DFT results

Compound & Symmetry & System & Theory & Calculated minimum direct band gap [eV] \\
\hline
In2TeSe & Cm & sheet, 2 layers & DFT-LDA & 0.865 \\